Relaxed structures from a DFT study of these cases:
- a Si vacancy with added 2 H near the interface of Si4O5N2 on Si(001)
- a Si vacancy near the interface of Si4O5N2 on Si(001)

They can include metastable forms and reference structures, such as a clean host or a free molecule. Learned potentials proposed many of the starting structures, and made any amorphous part.

A periodic cell (H8N22O54Si153, charge +1, net moment 1 μB), relaxed in r2SCAN:
237
Lattice="11.5491 0 0 0 11.5491 0 -0.5436 -0.5228 28.8671" pbc="T T T"
O 10.916 7.282 0.105
O 3.313 11.333 0.329
O 0.413 11.364 0.31
Si 9.306 3.829 0.532
Si 10.317 11.409 0.508
O 5.159 6.038 0.6
Si 4.955 11.257 0.625
Si 2.192 3.58 0.679
Si 4.585 7.55 0.66
Si 5.176 3.291 0.827
Si 9.488 7.448 0.972
Si 2.287 7.61 1.029
Si 1.861 11.369 1.134
Si 9.579 1.794 1.808
O 5.57 8.089 1.843
Si 5.486 5.244 2.038
Si 1.817 5.55 2.045
Si 9.579 9.574 1.964
Si 5.495 1.468 2.139
Si 9.414 5.515 2.197
Si 1.859 1.843 2.255
Si 5.556 9.679 2.292
Si 1.845 9.446 2.401
Si 7.6 1.739 3.267
Si 11.368 1.877 3.419
Si 7.424 5.612 3.402
Si 11.421 5.579 3.431
Si 7.641 9.668 3.398
Si 3.679 5.582 3.524
Si 11.361 9.473 3.528
Si 3.721 1.742 3.654
Si 3.72 9.595 3.762
Si 7.524 3.671 4.743
Si 7.527 7.621 4.703
Si 11.385 -0.077 4.799
Si 7.609 -0.043 4.832
Si 11.38 7.516 4.821
Si 3.73 3.708 4.938
Si 11.401 3.725 4.866
Si 3.73 7.538 4.89
Si 3.678 -0.074 5.089
Si 9.434 7.559 6.143
Si 9.503 -0.073 6.213
Si 1.768 3.714 6.25
Si 5.679 3.704 6.242
Si 9.443 3.732 6.175
Si 1.761 7.561 6.196
Si 5.676 7.583 6.199
Si 1.691 -0.08 6.277
Si 5.7 -0.081 6.267
Si 1.735 9.501 7.548
Si 9.478 9.504 7.52
Si 1.75 1.821 7.638
Si 9.492 1.833 7.593
Si 1.773 5.662 7.593
Si 5.685 5.662 7.58
Si 9.453 5.664 7.553
Si 5.66 9.507 7.578
Si 5.678 1.818 7.654
Si -0.165 5.678 8.945
Si 3.725 5.675 8.935
Si -0.163 9.517 8.922
Si 3.676 9.529 8.882
Si 7.588 9.518 8.936
Si -0.156 1.83 8.995
Si 3.703 1.81 8.957
Si 7.609 1.827 9.01
Si 7.579 5.676 8.974
Si -0.143 -0.127 10.327
Si 3.681 -0.132 10.292
Si 7.592 -0.131 10.341
Si 3.709 3.741 10.306
Si -0.141 3.76 10.33
Si -0.14 7.627 10.304
Si 3.688 7.637 10.275
Si 7.595 7.615 10.323
Si 7.61 3.773 10.355
Si 5.608 -0.114 11.631
Si 5.645 3.745 11.647
Si 5.623 7.699 11.614
Si 1.785 -0.129 11.706
Si 9.514 -0.131 11.731
Si 1.783 3.744 11.691
Si 9.532 3.779 11.74
Si 1.778 7.611 11.69
Si 9.523 7.645 11.703
Si 5.606 5.751 12.873
Si 5.597 1.791 12.988
Si 1.747 1.81 13.06
Si 9.464 1.816 13.054
Si 1.788 5.675 13.051
Si 9.656 5.75 13.066
Si 1.826 9.509 13.115
Si 5.679 9.58 13.073
Si 9.525 9.513 13.162
Si 7.578 5.827 14.088
Si 3.748 5.73 14.341
Si -0.193 1.78 14.436
Si 7.497 1.75 14.365
Si 3.7 1.863 14.381
Si -0.071 9.459 14.543
Si 3.781 9.534 14.479
Si 7.576 9.672 14.524
Si -0.003 5.676 14.61
Si 7.314 3.872 15.269
Si 7.549 7.614 15.613
Si 3.639 3.819 15.714
Si -0.229 -0.144 15.819
Si 3.736 -0.037 15.754
Si 3.893 7.574 15.794
Si -0.279 3.625 15.882
Si 7.617 0.024 16.055
Si 0.061 7.669 16.11
Si 9.021 3.859 16.746
Si 5.619 4.441 16.801
Si 9.466 7.14 16.848
Si 1.74 0.231 16.943
Si 5.812 6.784 16.945
H 1.766 1.722 16.984
Si 1.721 4.122 17.063
Si 5.552 0.024 17.247
H 1.638 5.594 17.301
N 9.154 5.459 17.363
Si 9.628 -0.081 17.51
O 0.947 8.086 17.571
O 8.267 2.777 17.809
H 3.495 8.165 18.139
O 5.308 10.122 18.086
N 5.589 1.338 18.443
O 6.004 3.949 18.357
O 2.095 3.488 18.525
O 6.157 6.972 18.54
N 9.721 7.558 18.537
O 9.42 10.153 18.459
O 10.148 1.062 18.591
Si 6.858 2.593 18.626
Si 9.531 5.905 18.941
O 3.167 8.66 18.949
Si 1.34 8.364 19.131
Si 1.752 -0.054 19.25
O 10.903 5.17 19.395
Si 4.335 9.95 19.37
Si 9.3 8.891 19.481
N 3.466 -0.147 19.575
Si 4.478 1.28 19.809
N 1.032 9.942 19.828
N 0.976 1.429 19.946
Si 7.026 6.997 19.916
Si 1.889 2.961 20.031
N 7.705 8.597 20.029
Si 10.8 1.275 20.076
O 7.345 2.27 20.126
N 8.326 5.818 20.118
O 1.097 7.048 20.105
N 3.423 2.453 20.623
Si 0.3 5.619 20.631
O 5.227 9.521 20.639
O 10.309 8.993 20.801
O 7.4 11.162 20.752
O 10.1 2.459 20.931
O 1.273 4.292 20.855
O 10.563 -0.056 20.956
H 6.021 6.789 20.958
Si 6.84 9.666 21.021
Si -0.123 10.142 21.142
Si 6.983 1.117 21.233
N 5.303 1.072 21.352
Si 8.933 5.603 21.717
N 10.698 5.865 21.933
H 2.863 0.436 22.109
Si 3.827 1.537 22.106
O 8.561 4.117 22.235
Si 9.188 2.629 22.287
O 7.958 1.565 22.442
O 8.042 6.701 22.508
O 7.099 9.237 22.567
O 0.666 10.304 22.559
Si 7.143 7.782 23.301
O 5.577 7.333 23.372
O 10.1 2.448 23.593
Si 10.929 6.167 23.641
O 3.907 2.011 23.657
H 1.232 4.741 23.669
O 10.765 7.756 23.978
Si 1.021 10.844 24.095
N 0.823 5.463 24.249
H 7.02 4.378 24.315
O 3.198 8.071 24.327
O 2.507 -0.101 24.386
O 9.606 5.551 24.381
O 0.014 0.498 24.465
Si 4.667 7.482 24.704
Si 3.565 1.01 24.941
Si 10.501 1.624 24.922
N 7.796 7.748 24.881
N 7.072 4.954 25.143
N 0.856 9.455 25.072
Si 8.354 6.082 25.279
Si 10.879 8.733 25.282
O 4.915 0.26 25.418
O 4.555 6.013 25.412
O 9.766 9.891 25.407
Si 2.167 8.477 25.534
O 9.241 0.896 25.63
N 5.35 8.616 25.806
Si 1.319 5.519 25.916
O -0.438 2.699 25.953
Si 7.034 8.828 26.015
N 7.265 10.55 26.02
O 3.018 1.917 26.16
Si 5.711 5.133 26.172
O 1.787 7.042 26.191
O 2.441 4.428 26.34
Si 8.9 10.989 26.251
O 10.872 7.865 26.637
Si 5.93 -0.082 26.657
O 2.924 9.354 26.651
N 5.078 3.658 26.789
N 8.849 6.143 26.9
Si 3.381 3.278 27.009
N -0.026 5.213 26.953
Si 4.429 9.103 27.165
O 6.488 1.297 27.306
Si -0.398 3.571 27.315
O 6.285 6.02 27.415
Si 10.444 6.479 27.372
O 7.445 8.369 27.523
O 9.235 10.963 27.84
Si 6.059 2.747 27.935
Si 7.622 6.786 27.926
N 5.083 10.539 27.871
O 9.82 3.525 28.195
O 4.378 7.894 28.219
O 0.684 2.844 28.256
O 7.391 3.455 28.515
H 1.21 7.324 28.543
N 3.171 3.008 28.729

A periodic cell (H8N22O54Si153, charge +2), relaxed in r2SCAN:
237
Lattice="11.5491 0 0 0 11.5491 0 -0.5436 -0.5228 28.8671" pbc="T T T"
O 10.914 7.281 0.121
O 3.309 11.337 0.336
O 0.405 11.365 0.324
Si 9.306 3.837 0.539
Si 10.308 11.415 0.507
O 5.16 6.037 0.605
Si 4.952 11.256 0.622
Si 2.201 3.577 0.673
Si 4.584 7.548 0.66
Si 5.19 3.291 0.824
Si 9.477 7.446 0.97
Si 2.284 7.611 1.025
Si 1.856 11.371 1.135
Si 9.567 1.798 1.814
O 5.553 8.087 1.859
Si 5.481 5.243 2.042
Si 1.809 5.549 2.042
Si 9.56 9.576 1.962
Si 5.489 1.468 2.143
Si 9.397 5.52 2.206
Si 1.851 1.846 2.26
Si 5.539 9.679 2.299
Si 1.834 9.443 2.403
Si 7.587 1.743 3.27
Si 11.356 1.882 3.418
Si 7.408 5.621 3.408
Si 11.409 5.582 3.427
Si 7.624 9.675 3.4
Si 3.666 5.58 3.523
Si 11.344 9.479 3.522
Si 3.713 1.744 3.654
Si 3.702 9.598 3.768
Si 7.501 3.677 4.743
Si 7.505 7.63 4.705
Si 11.364 -0.074 4.799
Si 7.583 -0.038 4.837
Si 11.361 7.521 4.816
Si 3.711 3.71 4.943
Si 11.382 3.731 4.866
Si 3.71 7.535 4.891
Si 3.658 -0.071 5.095
Si 9.41 7.567 6.137
Si 9.476 -0.067 6.212
Si 1.747 3.718 6.249
Si 5.66 3.709 6.247
Si 9.418 3.741 6.168
Si 1.738 7.565 6.192
Si 5.654 7.59 6.201
Si 1.666 -0.075 6.277
Si 5.674 -0.074 6.28
Si 9.424 5.672 7.544
Si 1.706 9.502 7.546
Si 9.448 9.51 7.515
Si 1.716 1.825 7.639
Si 9.455 1.844 7.584
Si 1.741 5.666 7.59
Si 5.658 5.669 7.582
Si 5.632 9.508 7.586
Si 5.647 1.829 7.67
Si 3.692 5.685 8.931
Si 11.348 5.686 8.938
Si 3.641 9.535 8.883
Si 7.562 9.522 8.94
Si 11.352 9.525 8.914
Si 3.662 1.826 8.964
Si 7.584 1.829 9.021
Si 11.349 1.84 8.982
Si 7.554 5.682 8.973
Si -0.189 -0.114 10.309
Si 3.654 -0.124 10.285
Si 3.646 3.766 10.317
Si 11.348 3.765 10.318
Si -0.182 7.634 10.294
Si 3.647 7.638 10.278
Si 7.571 7.617 10.325
Si 7.576 -0.132 10.353
Si 7.569 3.782 10.357
Si 5.583 -0.111 11.624
Si 5.593 3.735 11.636
Si 5.591 7.703 11.603
Si 1.74 -0.08 11.665
Si 1.696 3.771 11.7
Si 1.721 7.635 11.691
Si 9.498 7.648 11.716
Si 9.501 -0.148 11.755
Si 9.49 3.77 11.751
Si 5.519 5.744 12.843
Si 5.558 1.789 12.986
Si 1.712 1.833 13.05
Si 9.43 1.808 13.064
Si 1.628 5.715 13.077
Si 9.586 5.748 13.073
Si 1.771 9.567 13.064
Si 5.673 9.578 13.059
Si 9.549 9.489 13.206
Si 7.49 5.785 14.058
Si 3.644 5.676 14.279
Si 7.455 1.721 14.364
Si -0.212 1.794 14.426
Si 3.662 1.849 14.379
Si 3.742 9.619 14.392
Si 7.574 9.697 14.52
Si -0.036 9.459 14.62
Si -0.185 5.751 14.798
Si 7.279 3.845 15.27
Si 3.262 7.619 15.502
Si 7.458 7.601 15.527
Si 3.558 3.805 15.71
Si -0.194 -0.104 15.825
Si 3.718 -0.031 15.784
Si 11.236 3.603 15.918
Si 7.608 0.017 16.077
Si 0.906 7.762 16.139
Si 9.372 6.955 16.742
Si 8.983 3.76 16.757
Si 5.556 4.371 16.788
H 4.359 7.458 16.785
Si 1.747 0.233 17.009
H 1.789 1.726 17.001
Si 5.877 6.694 17.009
Si 1.681 4.093 17.118
Si 5.546 -0.037 17.282
H 1.591 5.569 17.344
N 9.129 5.355 17.39
Si 9.667 -0.047 17.489
O 8.216 2.683 17.785
O 1.036 8.117 17.762
O 5.291 10.065 18.072
O 5.967 3.899 18.33
N 9.766 7.54 18.331
O 9.496 10.15 18.375
N 5.596 1.287 18.459
O 6.325 6.839 18.538
O 10.181 1.078 18.584
Si 6.824 2.545 18.638
O 2.112 3.469 18.555
Si 9.637 5.911 18.917
O 3.245 8.631 19.176
Si 1.801 -0.078 19.326
Si 1.612 8.383 19.296
O 11.029 5.244 19.372
Si 9.385 8.873 19.363
Si 4.33 9.845 19.394
N 3.512 -0.185 19.59
Si 4.5 1.219 19.841
Si 7.144 7.01 19.941
N 7.792 8.614 19.944
N 1.089 9.959 19.898
N 1.003 1.414 19.985
Si 10.826 1.254 20.087
O 7.326 2.3 20.141
Si 1.922 2.938 20.073
N 8.466 5.874 20.12
O 1.22 7.048 20.223
N 3.461 2.422 20.64
O 5.339 9.534 20.625
O 7.48 -0.358 20.718
Si 0.396 5.644 20.668
O 10.372 8.938 20.693
O 10.55 -0.091 20.931
O 10.122 2.445 20.927
O 1.316 4.274 20.885
H 6.114 6.821 20.956
Si 6.937 9.683 20.972
Si -0.112 10.12 21.135
Si 7.013 1.118 21.242
N 5.338 1.035 21.379
Si 9.018 5.614 21.734
N 10.767 5.862 21.953
H 2.901 0.41 22.129
Si 3.863 1.513 22.129
O 8.606 4.126 22.211
Si 9.219 2.634 22.287
O 7.984 1.578 22.446
O 8.086 6.697 22.501
O 7.218 9.231 22.512
O 0.61 10.291 22.589
Si 7.195 7.799 23.285
O 5.618 7.385 23.355
O 10.127 2.456 23.594
O 3.928 2.003 23.674
H 1.266 4.733 23.701
Si 10.973 6.165 23.662
O 10.792 7.75 24.002
Si 1.015 10.843 24.107
H 7.044 4.38 24.302
N 0.859 5.461 24.274
O 3.219 8.076 24.328
O 2.506 -0.102 24.387
O 9.634 5.545 24.376
O 0.024 0.505 24.493
Si 4.695 7.493 24.685
Si 10.507 1.632 24.93
N 7.827 7.75 24.875
Si 3.568 1.001 24.95
N 7.098 4.949 25.136
N 0.873 9.458 25.093
Si 8.379 6.079 25.272
Si 10.897 8.734 25.302
O 4.913 0.245 25.433
O 4.586 6.012 25.374
O 9.782 9.893 25.421
Si 2.19 8.482 25.538
O 9.241 0.903 25.626
N 5.373 8.61 25.809
Si 1.344 5.528 25.939
O -0.451 2.713 25.967
Si 7.056 8.826 26.009
N 7.276 10.548 26.019
O 3.024 1.915 26.168
Si 5.728 5.131 26.153
O 1.812 7.052 26.208
Si 8.909 10.995 26.248
O 2.465 4.438 26.363
Si 5.94 -0.089 26.661
O 10.886 7.873 26.662
O 2.95 9.359 26.655
N 5.093 3.659 26.785
N 8.866 6.138 26.898
Si 3.397 3.275 27.01
N -0.004 5.222 26.974
Si 4.451 9.096 27.165
O 6.496 1.292 27.31
Si -0.387 3.58 27.326
O 6.292 6.018 27.403
Si 10.455 6.482 27.384
O 7.465 8.365 27.519
O 9.234 10.979 27.842
Si 6.073 2.747 27.925
Si 7.63 6.78 27.913
N 5.099 10.532 27.883
O 0.7 2.835 28.249
O 9.85 3.547 28.238
O 4.393 7.892 28.227
O 7.407 3.456 28.501
H 1.203 7.332 28.543
N 3.185 3.005 28.735

A periodic cell (H8N22O54Si153, charge +2), relaxed in r2SCAN:
237
Lattice="11.5491 0 0 0 11.5491 0 -0.5436 -0.5228 28.8671" pbc="T T T"
O 10.917 7.285 0.112
O 3.317 11.335 0.334
O 0.416 11.364 0.313
Si 9.305 3.835 0.534
Si 10.32 11.414 0.502
O 5.163 6.036 0.602
Si 4.958 11.256 0.628
Si 2.191 3.582 0.68
Si 4.587 7.548 0.661
Si 5.178 3.292 0.828
Si 9.486 7.449 0.972
Si 2.29 7.608 1.025
Si 1.863 11.369 1.133
Si 9.581 1.796 1.805
O 5.566 8.084 1.852
Si 5.489 5.242 2.038
Si 1.818 5.55 2.043
Si 9.58 9.577 1.957
Si 5.498 1.468 2.14
Si 9.414 5.517 2.199
Si 1.861 1.842 2.254
Si 5.557 9.677 2.292
Si 1.848 9.443 2.397
Si 7.603 1.738 3.262
Si 11.37 1.875 3.415
Si 7.425 5.611 3.401
Si 11.423 5.577 3.427
Si 7.644 9.666 3.391
Si 3.68 5.58 3.521
Si 11.363 9.471 3.519
Si 3.724 1.74 3.651
Si 3.722 9.593 3.76
Si 7.527 3.668 4.737
Si 7.53 7.62 4.696
Si 11.389 -0.081 4.788
Si 7.611 -0.046 4.824
Si 11.383 7.514 4.812
Si 3.733 3.707 4.934
Si 11.404 3.724 4.86
Si 3.732 7.534 4.886
Si 3.681 -0.076 5.085
Si 9.437 7.554 6.131
Si 9.507 -0.08 6.2
Si 1.771 3.71 6.244
Si 5.683 3.7 6.236
Si 9.445 3.729 6.167
Si 1.763 7.557 6.188
Si 5.68 7.578 6.191
Si 1.692 -0.085 6.267
Si 5.704 -0.086 6.26
Si 9.455 5.661 7.542
Si 1.738 9.496 7.537
Si 9.484 9.497 7.504
Si 1.754 1.815 7.628
Si 5.683 1.812 7.646
Si 9.496 1.825 7.576
Si 1.775 5.658 7.585
Si 5.69 5.658 7.572
Si 5.665 9.5 7.569
Si 3.706 1.799 8.945
Si -0.164 5.676 8.934
Si 3.729 5.672 8.923
Si -0.16 9.51 8.908
Si 3.68 9.52 8.868
Si 7.599 9.505 8.92
Si -0.155 1.82 8.979
Si 7.619 1.814 8.995
Si 7.584 5.673 8.966
Si -0.144 -0.134 10.312
Si 3.689 -0.143 10.277
Si 7.598 -0.146 10.321
Si 3.717 3.733 10.288
Si -0.142 3.751 10.309
Si 7.623 3.76 10.334
Si -0.14 7.624 10.294
Si 3.691 7.632 10.265
Si 7.6 7.61 10.318
Si 5.621 -0.152 11.611
Si 5.66 3.724 11.619
Si 5.624 7.696 11.602
Si 1.787 -0.152 11.682
Si 9.515 -0.153 11.719
Si 1.782 3.743 11.661
Si 9.543 3.777 11.73
Si 1.778 7.611 11.676
Si 9.531 7.649 11.7
Si 5.634 5.728 12.832
Si 5.639 1.758 12.948
Si 1.766 1.802 13.012
Si 9.443 1.804 13.031
Si 1.785 5.667 13.027
Si 9.662 5.747 13.06
Si 1.824 9.502 13.113
Si 5.676 9.567 13.085
Si 9.522 9.511 13.174
Si 7.586 5.839 14.077
Si 3.729 1.799 14.313
Si 3.769 5.747 14.262
Si -0.175 1.722 14.377
Si 7.497 1.728 14.383
Si 3.771 9.51 14.478
Si 7.575 9.663 14.537
Si 0.023 5.766 14.621
Si -0.061 9.45 14.551
Si 7.24 3.877 15.221
Si 10.984 3.655 15.621
Si 3.783 3.791 15.585
Si 7.546 7.601 15.624
Si -0.257 -0.141 15.838
Si 3.752 -0.047 15.761
Si 3.884 7.536 15.792
Si 7.592 0.007 16.082
Si 0.036 7.732 16.214
H 2.662 7.334 16.601
Si 8.879 3.89 16.759
Si 5.637 4.485 16.834
Si 1.737 0.106 16.949
H 1.734 1.787 16.918
H 0.422 3.662 16.94
Si 9.441 7.149 16.878
Si 2.016 3.358 17.026
Si 5.807 6.828 16.967
Si 5.532 -0.011 17.309
N 9.151 5.451 17.384
Si 9.599 -0.067 17.542
O 0.891 8.139 17.641
O 8.219 2.765 17.801
O 5.252 10.105 18.109
O 5.984 3.942 18.364
N 5.565 1.332 18.467
O 6.173 6.959 18.55
O 9.395 10.165 18.471
O 10.146 1.093 18.586
O 2.244 3.604 18.582
N 9.669 7.566 18.556
Si 6.823 2.575 18.652
Si 9.527 5.913 18.971
O 3.114 8.701 19.094
Si 1.474 8.421 19.183
Si 1.753 -0.029 19.311
O 10.929 5.215 19.388
Si 4.242 9.863 19.389
Si 9.273 8.906 19.509
N 3.455 -0.137 19.586
N 0.976 10.017 19.827
Si 4.476 1.249 19.857
N 0.98 1.509 19.894
Si 7.019 6.999 19.944
N 7.681 8.603 20.048
Si 10.796 1.331 20.077
O 7.335 2.27 20.138
Si 1.927 3.005 20.098
N 8.321 5.811 20.138
O 1.105 7.093 20.138
Si 0.312 5.683 20.639
N 3.441 2.457 20.67
O 5.209 9.545 20.653
O 10.273 9.048 20.822
O 7.403 11.165 20.754
O 10.096 2.52 20.918
O 1.288 4.336 20.853
O 10.57 0.018 20.976
H 6.004 6.775 20.97
Si 6.807 9.677 21.034
Si -0.148 10.189 21.152
Si 6.993 1.111 21.256
N 5.312 1.064 21.388
Si 8.934 5.615 21.742
N 10.699 5.88 21.938
H 2.872 0.441 22.136
Si 3.843 1.536 22.153
Si 9.197 2.652 22.297
O 8.553 4.131 22.261
O 7.98 1.572 22.445
O 8.041 6.727 22.506
O 7.086 9.256 22.58
O 0.644 10.332 22.569
Si 7.139 7.801 23.311
O 5.579 7.337 23.38
O 10.127 2.456 23.584
O 3.915 2.02 23.694
H 1.213 4.729 23.687
Si 10.933 6.18 23.65
O 10.769 7.766 23.986
Si 1.018 10.854 24.108
H 7.017 4.39 24.316
N 0.824 5.471 24.255
O 3.2 8.079 24.334
O 2.507 -0.095 24.395
O 9.602 5.562 24.376
O 0.021 0.512 24.487
Si 4.666 7.487 24.709
Si 10.502 1.637 24.928
N 7.8 7.758 24.888
Si 3.562 1.008 24.97
N 7.072 4.962 25.147
N 0.858 9.463 25.079
Si 8.353 6.09 25.283
Si 10.88 8.743 25.29
O 4.913 0.258 25.435
O 4.553 6.018 25.417
O 9.769 9.904 25.407
Si 2.169 8.485 25.54
O 9.234 0.909 25.62
N 5.353 8.62 25.812
Si 1.321 5.527 25.923
O -0.447 2.716 25.958
Si 7.036 8.834 26.023
N 7.268 10.555 26.026
O 3.012 1.915 26.185
Si 5.71 5.138 26.175
O 1.787 7.051 26.197
Si 8.901 11.001 26.247
O 2.441 4.432 26.346
O 10.87 7.877 26.647
Si 5.935 -0.08 26.668
O 2.926 9.36 26.66
N 5.078 3.662 26.793
N 8.851 6.148 26.903
Si 3.381 3.284 27.017
N -0.023 5.223 26.961
Si 4.432 9.106 27.17
O 6.493 1.3 27.314
Si -0.398 3.582 27.321
O 6.284 6.023 27.42
Si 10.444 6.488 27.377
O 7.446 8.373 27.532
O 9.242 10.98 27.836
Si 6.06 2.751 27.936
Si 7.622 6.789 27.928
N 5.09 10.539 27.881
O 9.823 3.536 28.206
O 4.381 7.899 28.227
O 0.683 2.848 28.258
O 7.39 3.461 28.521
H 1.21 7.324 28.542
N 3.172 3.014 28.738

A periodic cell (H8N22O54Si153, charge +2), relaxed in r2SCAN:
237
Lattice="11.5491 0 0 0 11.5491 0 -0.5436 -0.5228 28.8671" pbc="T T T"
O 10.91 7.278 0.106
O 3.307 11.33 0.344
O 0.405 11.358 0.326
Si 9.298 3.829 0.526
Si 10.308 11.409 0.504
O 5.152 6.033 0.605
Si 4.951 11.257 0.621
Si 2.185 3.575 0.675
Si 4.582 7.546 0.659
Si 5.169 3.286 0.82
Si 9.479 7.443 0.964
Si 2.282 7.605 1.026
Si 1.853 11.366 1.14
Si 9.57 1.794 1.811
O 5.565 8.086 1.846
Si 5.48 5.237 2.039
Si 9.565 9.569 1.964
Si 5.491 1.468 2.143
Si 1.811 5.545 2.051
Si 9.407 5.512 2.196
Si 1.85 1.843 2.265
Si 5.549 9.673 2.298
Si 1.835 9.434 2.407
Si 7.594 1.738 3.269
Si 11.357 1.876 3.42
Si 7.418 5.608 3.402
Si 11.411 5.575 3.429
Si 7.633 9.667 3.402
Si 3.671 5.574 3.525
Si 11.346 9.475 3.525
Si 3.716 1.737 3.654
Si 3.708 9.59 3.765
Si 7.518 3.669 4.747
Si 7.521 7.616 4.704
Si 11.377 -0.081 4.804
Si 7.603 -0.046 4.837
Si 11.377 7.513 4.82
Si 3.723 3.703 4.943
Si 11.392 3.723 4.873
Si 3.726 7.528 4.893
Si 3.673 -0.081 5.093
Si 9.427 7.561 6.141
Si 9.493 -0.073 6.22
Si 5.673 3.703 6.244
Si 9.434 3.73 6.18
Si 1.755 7.562 6.194
Si 5.671 7.582 6.2
Si 1.681 -0.08 6.279
Si 5.694 -0.081 6.271
Si 1.761 3.713 6.251
Si 1.735 9.499 7.548
Si 9.477 9.501 7.522
Si 1.747 1.821 7.641
Si 9.489 1.831 7.603
Si 1.771 5.661 7.591
Si 5.679 5.66 7.58
Si 9.453 5.664 7.552
Si 5.657 9.504 7.579
Si 5.673 1.817 7.658
Si -0.167 5.682 8.945
Si 3.721 5.678 8.934
Si -0.167 9.519 8.923
Si 3.673 9.532 8.88
Si 7.581 9.52 8.939
Si -0.159 1.833 9
Si 3.698 1.812 8.958
Si 7.599 1.829 9.016
Si 7.574 5.68 8.971
Si -0.14 -0.127 10.327
Si 3.68 -0.131 10.289
Si 7.593 -0.135 10.346
Si 3.707 3.743 10.303
Si -0.136 3.766 10.332
Si -0.137 7.627 10.304
Si 3.686 7.639 10.27
Si 7.6 7.613 10.322
Si 7.614 3.776 10.352
Si 5.601 -0.11 11.633
Si 5.643 3.747 11.641
Si 5.617 7.705 11.61
Si 1.785 -0.123 11.706
Si 9.517 -0.127 11.73
Si 1.785 3.752 11.696
Si 9.531 3.782 11.741
Si 1.779 7.617 11.692
Si 9.522 7.647 11.708
Si 5.62 5.753 12.858
Si 5.602 1.796 12.986
Si 1.752 1.815 13.06
Si 9.469 1.817 13.052
Si 1.8 5.686 13.052
Si 9.674 5.749 13.069
Si 1.831 9.514 13.113
Si 5.686 9.578 13.07
Si 9.536 9.516 13.162
Si 7.581 5.828 14.082
Si 3.761 5.744 14.348
Si -0.187 1.785 14.434
Si 7.502 1.753 14.363
Si 3.705 1.87 14.379
Si -0.066 9.468 14.548
Si 3.777 9.543 14.486
Si 7.58 9.683 14.522
Si 0.009 5.678 14.621
Si 7.318 3.875 15.268
Si 7.554 7.621 15.592
Si 3.644 3.825 15.714
Si -0.222 -0.135 15.82
Si 3.743 -0.026 15.756
Si 3.917 7.583 15.784
Si -0.272 3.625 15.885
Si 7.623 0.031 16.057
Si 0.078 7.676 16.117
Si 9.026 3.858 16.746
Si 5.624 4.438 16.802
Si 9.466 7.138 16.844
Si 1.747 0.239 16.946
Si 5.817 6.78 16.938
H 1.769 1.73 16.978
Si 1.727 4.124 17.067
Si 5.558 0.028 17.251
H 1.648 5.599 17.297
N 9.162 5.459 17.357
Si 9.637 -0.075 17.513
O 0.954 8.088 17.574
O 8.271 2.776 17.803
H 3.506 8.164 18.143
O 5.312 10.124 18.081
N 5.596 1.342 18.442
O 6.014 3.952 18.355
O 2.103 3.491 18.526
O 6.19 6.979 18.519
N 9.725 7.561 18.525
O 9.428 10.154 18.451
O 10.155 1.067 18.59
Si 6.866 2.593 18.629
Si 9.54 5.906 18.938
O 3.174 8.663 18.949
Si 1.35 8.367 19.137
Si 1.759 -0.051 19.255
O 10.914 5.177 19.389
Si 4.343 9.953 19.37
Si 9.307 8.894 19.477
N 3.474 -0.143 19.571
Si 4.485 1.283 19.812
N 1.041 9.945 19.828
N 0.983 1.432 19.944
Si 7.038 7 19.912
Si 1.896 2.964 20.034
N 7.714 8.6 20.028
Si 10.807 1.278 20.079
O 7.354 2.271 20.126
N 8.335 5.821 20.113
O 1.105 7.051 20.106
N 3.43 2.455 20.624
Si 0.306 5.621 20.633
O 5.236 9.522 20.635
O 10.319 8.991 20.792
O 7.407 11.164 20.75
O 10.107 2.461 20.931
O 1.278 4.294 20.854
H 6.019 6.789 20.939
O 10.568 -0.057 20.952
Si 6.848 9.668 21.021
Si -0.117 10.142 21.141
Si 6.99 1.118 21.235
N 5.31 1.075 21.353
Si 8.936 5.603 21.715
N 10.701 5.865 21.931
H 2.872 0.434 22.108
Si 3.833 1.537 22.109
O 8.563 4.117 22.23
Si 9.193 2.631 22.287
O 7.964 1.565 22.443
O 8.039 6.7 22.502
O 7.102 9.236 22.566
O 0.668 10.3 22.558
Si 7.141 7.78 23.299
O 5.574 7.334 23.37
O 10.104 2.452 23.593
Si 10.929 6.166 23.641
O 3.91 2.009 23.661
H 1.235 4.743 23.67
O 10.762 7.754 23.979
Si 1.019 10.841 24.095
H 7.016 4.373 24.314
N 0.821 5.461 24.251
O 3.194 8.069 24.329
O 2.505 -0.105 24.385
O 9.604 5.548 24.378
O 0.01 0.493 24.463
Si 4.663 7.48 24.7
Si 3.562 1.006 24.94
Si 10.5 1.622 24.919
N 7.793 7.744 24.88
N 7.069 4.949 25.142
N 0.853 9.453 25.075
Si 8.351 6.078 25.275
Si 10.875 8.73 25.282
O 4.911 0.256 25.423
O 4.551 6.011 25.409
O 9.761 9.888 25.409
Si 2.162 8.474 25.536
O 9.238 0.896 25.628
N 5.347 8.613 25.806
Si 1.315 5.518 25.917
O -0.438 2.693 25.955
Si 7.031 8.825 26.012
N 7.263 10.546 26.023
O 3.012 1.911 26.161
Si 5.706 5.13 26.167
O 1.783 7.04 26.197
Si 8.897 10.988 26.246
O 2.435 4.426 26.347
O 10.867 7.864 26.64
Si 5.928 -0.086 26.657
O 2.919 9.35 26.657
N 5.072 3.655 26.788
N 8.844 6.138 26.898
Si 3.376 3.273 27.003
N -0.03 5.21 26.955
Si 4.425 9.099 27.162
O 6.487 1.292 27.311
Si -0.405 3.568 27.311
O 6.276 6.014 27.416
Si 10.438 6.477 27.37
O 7.44 8.365 27.523
O 9.233 10.965 27.839
Si 6.053 2.744 27.928
Si 7.614 6.781 27.919
N 5.078 10.536 27.875
O 9.811 3.519 28.192
O 4.376 7.895 28.225
O 0.67 2.84 28.263
O 7.379 3.455 28.522
H 1.198 7.319 28.544
N 3.163 3.001 28.73
